Calculated properties

crystal, space group, method, lowest zone-center optical phonon frequency (negative if imaginary) [cm-1]
Ta3SiGe4, "P-43m, no. 215", PET-OMat-S (machine-learned potential), -61.15